Compound	Symmetry	observed	Method	Calculated band gap [eV]
RhEuTeO₆	P-31c	-	r2SCAN	0.00
WO₃	P-42₁m	WO3 (P21/c): band gap = 2.7 eV (indirect)	HSE06	2.50
HgGa4Sb4Se	R3m	-	GW (G0W0@HSE06)	0.62
La₅SbS₄	Immm	-	HSE06	0.00